Calculated properties

Within MGGAC, Ba₂ScVO₆ (Fm-3m) (remark: doubtful) is found to have a hole eff. mass (directional harmonic avg.) of 1.406 mₑ.

Co₄P₄SeS₃ (R3) was studied in HSE06, where its hole eff. mass (directional harmonic avg.) equals 0.339 mₑ and its energy of mixing ΔE_mix (reference states: CoPSe and CoPS, both in space group P213) equals 11.49 meV/atom.

Within r2SCAN, MgCd₂PbSSe₃ (Pm) (remark: doubtful) is found to have a hole eff. mass (directional harmonic avg.) of 0.542 mₑ.

Within vdW-DF3-opt1, PbAsO₂I (Cmcm) is found to have a hole eff. mass (directional harmonic avg.) of 0.731 mₑ.

InAsO4 (Cmcm) was studied in PBEsol, where its hole eff. mass (directional harmonic avg.) equals 1.665 mₑ, its G_VRH equals 40.88 GPa, its E_VRH equals 104.3 GPa, its ν (Hill average) equals 0.275 and its aggregate compressional wave velocity VP equals 4.966 km/s.

Li₂SrTe₂ (P-3m1) was studied in mBEEF, where its hole eff. mass (directional harmonic avg.) equals 0.519 mₑ.

Within r2SCAN, HfSi2Ge3N8 (C2/m) is found to have a hole eff. mass (directional harmonic avg.) of 0.502 mₑ and an energy of mixing ΔE_mix (reference states: Si₃Ge₃N₈ and Hf₃Ge₃N₈, both in space group R-3m) of 115.6 meV/atom.

Ba₄Se₃Te (Pmmm) was studied in MGGAC, where its hole eff. mass (directional harmonic avg.) equals 0.577 mₑ.